First-principles data

[r2SCAN] intermetallic FeAl6 in Cmcm, H at an interstitial site: change in the cell's net magnetic moment due to a single hydrogen interstitial = 0.00 μB